When In substituting for Hg (site 1 of 2) in CdHg3Te4 in Amm2 (1 in 12) is calculated with HSE06 (remark: doubtful: it includes the strain energy of another functional's geometry), the substitution energy is 0.2 eV.
We ran HSE06 on a tellurium substitutional on iodine (Te_I) (site 1 of 2) in KScTl₂I₆ in R3 (1 in every 18 substituted) and found that its substitution energy is 1.9 eV.
We ran r2SCAN on a lead substitutional on arsenic (Pb_As) in Pd₃As in P1 (1 in every 8 substituted) and found that its substitution energy is 1.0 eV.
We ran SevenNet-l3i5+D3(BJ) (machine-learned potential) on O substituting for S (site 2 of 3) in Sr2Hf3S8 in C2/m (1 in 16) and found that its substitution energy is -2.2 eV.
When a scandium substitutional on calcium (Sc_Ca) (12-fold site) in Ca₃Pd₉B₂Ge in P-3 (1 in every 9 substituted) is calculated with HSE06, the substitution energy is -0.9 eV.
When Hf substituting for Ca in CaRuZn in C2/m (1 in 12) is calculated with r2SCAN, the substitution energy is 0.0 eV.
When Ta substituting for Ti (site 2 of 3) in Li2Ti6O13 in C2/m (1 in 12) is calculated with r²SCAN+D3(BJ)-ATM (remark: doubtful: it includes the strain energy of another functional's geometry), the substitution energy is 1.2 eV.
We ran HSE06 on a hafnium substitutional on uranium (Hf_U) (18-fold site) in U₂Ni₁₂P₇ in P-6 (1 in every 4 substituted) (remark: doubtful: it includes the strain energy of another functional's geometry) and found that its substitution energy is -0.1 eV.